First-principles data

At the HSE06 level, zinc-blende InBi (remark: doubtful: it includes the strain energy of another functional's geometry) shows a ΔE relative to P4/nmm of -38.09 meV atom⁻¹.

According to PET-MAD-S 1.6 (machine-learned potential), LaSF (space group P-6m2, #187) has a ΔE relative to P4/nmm of 66.86 meV atom⁻¹.